DFT results

Compound	Space group	System	Functional	Remark	Static relative permittivity
ordered KTe$_{0.5}$Se$_{1.5}$	Cc	on the lattice of K2TeS3	r2SCAN meta-GGA	-	7.3
RbSc$_2$Cl$_7$	Cmmm	-	DFT (PBEsol)	-	13.5
GaVO$_4$	Cmcm	-	DFT (PBEsol)	-	10.8
Rb$_2$CsTcO$_4$	I$\bar{4}$	-	DFT (PBEsol)	doubtful	9.9
Sr2NF	Fd-3m	-	r2SCAN meta-GGA	-	20.9
Ba$_4$N$_2$HI	R$\bar{3}$m	on the lattice of Ba4N2HBr	r2SCAN meta-GGA	-	47.1
SrZn$_2$F$_6$	C2/m	-	DFT (PBEsol)	-	8.3
Zn$_3$AsI$_3$	Pm	-	DFT (PBEsol)	-	9.5
MoSnO$_4$	P2$_1$3	+3% biaxial strain in the (001) plane, other dimensions held	r2SCAN meta-GGA	-	16.1
Ru$_3$As$_7$P$_5$	P1	+1% uniaxial strain along [010]	DFT (PBEsol)	doubtful	26.0
SnC	P4$_2$/mnm	+1% uniaxial strain along [001], other dimensions held	r2SCAN meta-GGA	doubtful	12.7
delafossite AgAlO$_2$	R$\bar{3}$m	+4.5% shear strain between [0001] and [11-20]	r2SCAN meta-GGA	-	10.1
Y$_2$SH$_4$	R$\bar{3}$m	-	DFT (PBEsol)	doubtful	16.9
RbKAuAs	Amm2	-	r2SCAN meta-GGA	doubtful	11.7
Ag$_2$ZnSiSe$_3$S	Pmn2$_1$	-	DFT (PBEsol)	doubtful	10.4
CaMg$_2$As$_2$O$_8$	P$\bar{3}$	-	r2SCAN meta-GGA	-	7.6